DFT results

crystal; symmetry; theory; result
HoErO2Se; P21/m, #11; r²SCAN; "effective mass of holes in the b direction 0.32 m_e; hole mass 15° off the ab-plane normal 3.4 m_e; m* of holes at 15° from the a-axis 6.7 m_e"
SrSc2Ir9; R-3m; r²SCAN; "mean Bader basin volume V_Bader of Sr 15.3 Å³; mean Bader basin volume V_Bader of Sc 10.9 Å³; mean Bader basin volume V_Bader of Ir 18.7 Å³"
Nd4Si2O7S3; I41/amd, #141; r²SCAN; "average QTAIM charge of Nd 2.15 e; average QTAIM charge of Si 3.31 e; average QTAIM charge of O -1.61 e; average QTAIM charge of S -1.32 e"
Ba2AuBi5; I4mm, #107; r2SCAN+rVV10; volume 34.0 A^3/atom